Calculations on Al₃Cr₂O₁₂Y₃ (space group Ia3̄d) with r²SCAN+U yield a bulk modulus K of 183 GPa. With r²SCAN+rVV10, we obtain for Na₃SbTe₃ (space group R3c) a bulk modulus K of 19 GPa. With r²SCAN+U, we obtain for Fe2Pt2O7 (space group P-1) a bulk modulus K of 213 GPa. Calculations on Nb₂O₉V₄ (space group P1̄) with r²SCAN+U yield a bulk modulus K of 181 GPa. With r2SCAN, we obtain for C₂La₂Y (space group P3̄m1) a bulk modulus K of 43 GPa. Calculations on Tl3Ta4O12 (space group R-3m) with r2SCAN yield a bulk modulus K of 129 GPa. Calculations on Br₂ClI₃NbTl (space group P1) with r²SCAN+rVV10 yield a bulk modulus K of 12 GPa. With r2SCAN, we obtain for CdCu₄O₈Zn (space group I4̄m2) a bulk modulus K of 76 GPa. Calculations on AlLiSn₂Sr₂ (space group Ibam) with PBEsol yield a bulk modulus K of 38 GPa. With r2SCAN, we obtain for NbSn₂Ta₅ (space group P4̄m2) a bulk modulus K of 188 GPa. With r2SCAN, we obtain for GeSe₄Sn (space group P4₁22) a bulk modulus K of 42 GPa. With r2SCAN, we obtain for AgGaP₄Si₂ (space group I4̄) a bulk modulus K of 94 GPa.